Computed values

Crystal & Symmetry & Case & Functional & Remark & Result \\
\hline
beta-Si3N4 & P63/m & Pd on Si's site, net spin 1 μB at charge -3 and 0 μB at charge -4 & r²SCAN & an unsure charge correction; such values missed their lab check & PL band width W(0 K) for hole capture by the -4 state 0.49 eV \\
dissociation of H from adsorbed SiH2OC(CH3)(CHC(CH3)(O)), leaving SiHOC(CH3)(CHC(CH3)(O))* with H* also adsorbed, at Co(0001) & - & - & harmonic transition-state theory on r2SCAN+rVV10//rev-vdW-DF2 & the same calculation in rev-vdW-DF2 missed its lab check on barriers; the barrier may be far too high, as the path may not begin at the reactant's lowest pose & log10(kf/s⁻¹) at 200 °C 9.1; log10(kf/s⁻¹) at 300 °C 9.9; log10(kf/s⁻¹) at 400 °C 10.5; base-10 logarithm of the per-site reverse rate constant in s⁻¹ at 300 °C and unit coverages 8.4 \\